DFT results

r²SCAN gives Y3Au7Ge4 in C2/m an optical reflectivity R at 450 nm of 52 %, an optical reflectivity R at 550 nm of 57 %, an optical reflectivity R at 633 nm of 56 % and an optical reflectivity R at 650 nm of 57 %.
r²SCAN gives Ta2NbAu2 in I4/mmm an optical reflectivity R at 450 nm of 55 %, an optical reflectivity R at 550 nm of 51 %, an optical reflectivity R at 633 nm of 51 % and an optical reflectivity R at 650 nm of 51 %.